First-principles data

β-Si3N4 [P63/m], interstitial O, charge 0, atom: O with 1 N at 1.52 Å and 1 Si at 1.80 Å, part of the defect; PBEsol ΔSCF on r2SCAN geometries (remark: such values missed their lab check); core-level O 1s binding-energy shift (relative to O on N's site at charge +1) -2.42 eV
bare copper(111), tetrakis(dimethylamido)hafnium adsorbed on a full inhibitor layer of methanethiol (bound by MeSH → CH3S* + ½ H2; 6.1 per nm²), 1.48 nm² surface unit cell; optB88-vdW//r2SCAN+rVV10 (remark: not checked against measurements); molecular adsorption energy (negative if bound) -0.88 eV
α-quartz SiO2 [P3221], interstitial Pt, charge +1, spin 1/2, about C2 symmetry, nucleus: Si with 4 O at 1.59 to 1.67 Å, 2.78 Å from the atom with the most spin, mean of 2 alike; HSE06 hybrid DFT (remark: the isotropic part lacks core polarization); principal ²⁹Si hyperfine value (smallest in size) 1.99 MHz; principal ²⁹Si hyperfine value (middle in size) 3.17 MHz; principal ²⁹Si hyperfine value (largest in size) 3.44 MHz
V2H [No. 12], b is the shortest and c the longest lattice vector; RPBE + Boltzmann transport with electron-phonon scattering (remark: the same calculation in r2SCAN missed its lab check on Hall coefficients for a constant mean free path; the lattice has imaginary phonons at 295 K in one or more functionals); ordinary weak-field Hall coefficient at 295 K (negative if electron-like) (averaged over directions) 1.83 ×10⁻¹⁰ m³/C; phonon-limited Hall mobility at 295 K (from the means over directions) 6.1 cm²/(V s)
Ru(tmm)(CO)3 adsorbed on Al-terminated RuAl(100), tmm: trimethylenemethane; rev-vdW-DF2 (remark: this method missed its lab check on binding energies); harmonic free energy of adsorption at 10 Pa (200 °C) -0.18 eV; harmonic free energy of adsorption at 10 Pa (300 °C) 0.11 eV; harmonic free energy of adsorption at 10 Pa (400 °C) 0.39 eV
underdense amorphous InGaZnO4 of density 5.24 g/cm³, Ga atom (bonded to 4 O at 1.82 to 1.91 Å), melt-quench model no. 2, without defects; LAK on r2SCAN geometries (remark: such values missed their lab check; a learned potential made the glass); quadrupole coupling C_Q of ⁷¹Ga 16.3 MHz
Mn + Y system (two neutral atoms in free space), unrestricted formalism, lowest electronic state obtained; scalar-relativistic r2SCAN; expectation value of S² (0.6 Å apart) 0.06; expectation value of S² (0.7 Å apart) 0.49; expectation value of S² (0.8 Å apart) 0.00; expectation value of S² (0.9 Å apart) 0.00; expectation value of S² (1 Å apart) 0.00; expectation value of S² (1.1 Å apart) 0.00
Zr3AlN [Cmcm], r2SCAN structure, axes a < c < b; r2SCAN+SOC + Boltzmann transport with a constant mean free path (remark: the same calculation in r2SCAN missed its lab check; so anisotropic that a polycrystal's value can lie far from the mean); ordinary weak-field Hall coefficient at 295 K (negative if electron-like) (field along a) 13.7 ×10⁻¹⁰ m³/C; ordinary weak-field Hall coefficient at 295 K (negative if electron-like) (field along b) 1.23 ×10⁻¹⁰ m³/C; ordinary weak-field Hall coefficient at 295 K (negative if electron-like) (field along c) -1.76 ×10⁻¹⁰ m³/C; ordinary weak-field Hall coefficient at 295 K (negative if electron-like) (averaged over directions) 4.38 ×10⁻¹⁰ m³/C
a-In–Ga–Zn–O with cation ratio In:Ga:Zn = 1:3:2, O atom (neighbours Ga at 1.85 Å (which has 4 O), Ga at 1.87 Å (4 O), Zn at 2.14 Å (3 O), Zn at 2.31 Å (4 O); 2.53 Å from the defect) at an O vacancy (charge 0; the missing O was bonded to 1 Ga and 3 Zn; nearest metals Zn at 1.4 Å, Ga at 1.6 Å, Zn at 2.0 Å, Zn at 2.0 Å and Ga at 3.1 Å); HSE06 on r2SCAN geometries (remark: such values missed their lab check; a learned potential made the glass); quadrupole coupling C_Q of ¹⁷O 3.99 MHz; field-gradient asymmetry η 0.69
CH2CHCHO adsorbed on Ni(111); rev-vdW-DF2; shortest bond from adsorbate C to surface Ni 1.97 Å; shortest bond from adsorbate O to surface Ni 2.00 Å; longest C-H bond length within the adsorbate 1.10 Å; longest C-C bond length within the adsorbate 1.44 Å; C-O bond length within the adsorbate 1.35 Å
lone gold adatom on monolayer WSe2; r2SCAN+rVV10 (remark: this method missed its lab check on metal adatoms); adsorption energy from the free atom (negative if bound) -0.951 eV
α-Al2O3, pair made of hydrogen at an interstitial site and the aluminum vacancy, most stable geometry for each charge state; DD-r2SCAN (remark: not checked against measurements); relaxation volume (charge -1, Fermi level at the valence band top) 3.6 Å³; relaxation volume (charge -1, Fermi level at the conduction band bottom) -4.5 Å³
the reaction CH3NH2* → CH3NH* + H* on Si-terminated tetragonal WSi2(112); r2SCAN+rVV10//rev-vdW-DF2 (remark: the same calculation in rev-vdW-DF2 missed its lab check); activation barrier from the adsorbed reactant 0.98 eV; energy of the transition state relative to the gas-phase reactant -0.48 eV
(111) surface of aluminum carrying 8.2 F per nm² on the terrace, etch step *AlF + *F → AlF2(g) (the Al is an adatom, and takes F from the terrace), surface unit cell of 1.10 nm²; rev-vdW-DF2//r2SCAN+rVV10 (remark: not checked against measurements; other bonds change too; the initial surface has a lower form); reaction energy (to the adsorbed products, before desorption) -1.73 eV
removal of one chlorine atom from an isolated SF4Cl molecule to leave SF4; PBE0-D3(BJ)//ωB97X-D3(BJ) (remark: not checked against measurements); bond dissociation energy at 0 K 0.42 eV
GaN, pair made of hydrogen at an interstitial site and germanium incorporated on the gallium sublattice, net magnetization 0 μB (q = +2), 1 μB (q = +1), metastable geometry for q = +2; HISS + one-dimensional multiphonon theory with HSE06 coupling (remark: one charge is never the lowest (negative U); the pair isn't bound at some charges; from an extrapolated curve; such values missed their lab check badly, and real capture can be far faster); direct multiphonon capture cross-section at 300 K (electron capture at charge +2) 4.3e-14 cm²
a-In–Ga–Zn–O with cation ratio In:Ga:Zn = 10:1:1, In atom (bonded to 5 O and 1 H; to 5 O without the defect; 2.01 Å from the defect) at interstitial H (charge -1; as H on metal; nearest metals In at 2.0 Å, In at 2.0 Å, In at 2.5 Å, In at 3.0 Å and Zn at 3.1 Å); HSE06 on r2SCAN geometries (remark: such values missed their lab check, which had only other elements; a learned potential made the glass; usually not the lowest form at this charge); quadrupole coupling C_Q of ¹¹⁵In 110 MHz
S segregated at the Σ5 (310)[001] symmetric tilt grain boundary in fcc Rh, one segregated atom for every 0.91 nm² of boundary; RPBE (remark: only its sign in r2SCAN was checked against measurements); Rice-Wang change in the work of separation per solute atom (negative if embrittling) (solute at its most stable site on either fracture surface) -2.08 eV
SiHI3 adsorbed on Si-terminated NiSi2(111); detailed balance with unit sticking on rev-vdW-DF2 (remark: this method missed its lab check on binding energies); log10 of the desorption rate constant in s⁻¹ (200 °C) 10.7; log10 of the desorption rate constant in s⁻¹ (300 °C) 11.7; log10 of the desorption rate constant in s⁻¹ (400 °C) 12.5
Pd adatom on freestanding pristine 1H-WSe2 monolayer, biaxially stretched by 2%, adsorbed state, relaxed; r2SCAN+rVV10; Bader charge of Pd 0.04 e; Hirshfeld moment of Pd 0.00 μB; net spin moment 0 μB; shortest Pd-Se distance 2.43 Å; shortest Pd-W distance 2.84 Å
ScAl3 [No. 221], decohesion between adjacent (110) planes, L12 structure, cut between atomic planes 1.44 Å apart, with Al and Sc outermost on one side and Al on the other; r2SCAN meta-GGA (remark: not checked against measurements); relaxed work of separation (both faces together, in the 1×1 cell) 3.14 J/m²; rigid work of separation (both faces together, unrelaxed) 3.27 J/m²; peak traction (in rigid separation) 20.0 GPa; opening at the peak traction 0.6 Å; rigid work of separation per broken bond 0.40 eV
about 10 Å of melt-quenched TiN sandwiched between fcc Ir(111) contacts, lowest total energy of 3 small trial structures, bottom layer first, close-packed directions parallel, both leads aligned with one another; r2SCAN + Landauer transport (remark: this method missed its lab check on sharp joins of pure metals; a learned potential made the glass; the film is partly ordered); specific resistance 5.17 fΩ m²; mean electron reflection probability 90.8 %; Landauer conductance per area 0.1755 ×10¹⁵ S/m²
dissociation of adsorbed Nb(CH3)2Cl2 into adsorbed Nb(CH3)Cl2 and CH3 on the Si-terminated NbSi2(10-12) surface; RPBE//rev-vdW-DF2 (remark: the surface itself rearranges; only an estimate, as no saddle converged); activation barrier from the adsorbed reactant 0.01 eV
wurtzite GaN with Ca on 8.33% of the cation sites and Ta on 4.17% of the cation sites, stress-free, one quasi-random Ga42Ca4Ta2N48 cell; HSE06 hybrid DFT (remark: this method missed its lab check); calculated band gap (counting any defect levels) 2.80 eV
reaction CH2C(C)C(CH2)CH2* + O* → CH2C(C)C(CH)CH2* + OH* on the Ru(10-15) surface; r2SCAN+rVV10//rev-vdW-DF2 (remark: not checked against measurements); reaction energy (each species adsorbed separately) 0.17 eV
a-In–Ga–Zn–O with cation ratio In:Ga:Zn = 4:1:1, H atom (neighbours In at 2.05 Å (which has 4 O), In at 2.06 Å (4 O), In at 2.32 Å (5 O); nearest O at 2.62 and 2.62 Å) at an O vacancy holding two H (charge 0; as two H on metals; the missing O was bonded to 4 In; nearest metals In at 2.2 Å, In at 2.2 Å, In at 2.2 Å, In at 2.3 Å and In at 3.7 Å); LAK on r2SCAN geometries (remark: such values missed their lab check, which had only other elements; a learned potential made the glass; includes a lasting rearrangement of the glass); quadrupole coupling C_Q of ²H 0.027 MHz; field-gradient asymmetry η 0.54
intermediate complex in the ligand exchange Al(CH3)2Cl + Al(C2H5)3 → Al(C2H5)(CH3)Cl + Al(C2H5)2(CH3) in the gas phase, on the singlet surface, new bonds made with the old ones still present; PBE0-D3(BJ)//ωB97X-D3(BJ) (remark: not checked against measurements); enthalpy at 298 K relative to the separated reactants -98.5 kJ/mol
Si0.5Ge0.5(100)-(2×1), with one H on each dimer atom, etch step (*Ge)2(*GeH)SiH + Cl2(g) → (*Ge)2SiHCl + *GeHCl (Cl2 breaking the Si-Ge dimer bond), initial first coordination shell of one Si: H at 1.49 Å and Ge at 2.38, 2.39, 2.44 Å, in-plane cell area 1.22 nm²; RPBE//r2SCAN+rVV10 (remark: r2SCAN+rVV10 missed its lab check on barriers; a lower path may exist; one random arrangement of the alloy); activation barrier (from the adsorbed state) 0.34 eV; transition-state energy (relative to the separated reactants) 0.44 eV; reverse barrier 2.78 eV; overall barrier (largest rise from any state to a later one) 0.44 eV
gaseous Al(CH3CH)(C2H5)2; ωB97X-D3(BJ); dipole moment 0.62 D
CuZr2Si4 [No. 63], crystal structure from r2SCAN, cell edges c, a, b in order of increasing length; r2SCAN + Boltzmann transport with a constant mean free path (remark: this method missed its lab check; a component's sign depends on the scattering that is assumed; so anisotropic that a polycrystal's value can lie far from the mean); ordinary weak-field Hall coefficient at 295 K (negative if electron-like) (field along a) 9.15 ×10⁻¹⁰ m³/C; ordinary weak-field Hall coefficient at 295 K (negative if electron-like) (field along b) 1.18 ×10⁻¹⁰ m³/C; ordinary weak-field Hall coefficient at 295 K (negative if electron-like) (field along c) 11.7 ×10⁻¹⁰ m³/C; ordinary weak-field Hall coefficient at 295 K (negative if electron-like) (averaged over directions) 7.33 ×10⁻¹⁰ m³/C
AlRh [No. 221], N atoms dispersed at random in the lattice interstices, 2.8 defects per 100 lattice sites; r2SCAN on PBEsol geometries; density of states at the Fermi level 0.28 states/(eV atom)
one Ne atom on free-standing pristine monolayer 1T-PtSe2; RPBE-D3(0) on r2SCAN+rVV10 geometries (remark: r2SCAN+rVV10 missed its lab check on the few such cases measured); adsorption energy (in its physisorption well, negative if bound) -0.034 eV